First-principles data

crystal; system; method; remark; valence band maximum below the vacuum level [eV]
SnSb2Te4; two-dimensional structure, biaxial in-plane strain ε = -1.5%; r2SCAN; -; 4.77
In3GaSe3S; sheet, +1.5% biaxial strain in its plane; LDA; -; 6.12
GeSe; sheet; r2SCAN+rVV10; -; 4.34
BN; two-dimensional structure, biaxial in-plane strain ε = +0.8%; PBEsol; -; 5.93
GaS; two-dimensional structure; rSCAN; -; 6.55
AlIn4GaTe3Se3; two-dimensional structure, biaxial in-plane strain ε = +1.5%; PBEsol; doubtful; 5.48
MoSSe; sheet, +6% biaxial strain in its plane; PBEsol; doubtful; 5.26
Bi3SbSe6; two-dimensional structure; PBEsol; -; 5.70
PbSe; two-dimensional structure; r2SCAN; -; 4.62
Sb2SeTe2; two-dimensional structure, biaxial in-plane strain ε = +2%; revPBE; doubtful; 5.06
ordered In0.5Ga0.5S; two-dimensional structure, biaxial in-plane strain ε = +0.5%; RPBE; doubtful; 6.25
InSbSe2Te; two-dimensional structure, fixed BiSbSe2Te cell; PBE; doubtful; 5.72